First-principles data

crystal	symmetry	case	method	result
orthorhombic CoW	Pmma	-	r2SCAN	longest W bond length in the first coordination shell 2.728 Å
orthorhombic AgW5	Cmmm	(001) in-plane biaxial strain of -2%	r2SCAN	longest W bond length in the first coordination shell 3.223 Å; relative change in the (001) interplanar spacing 1.790 %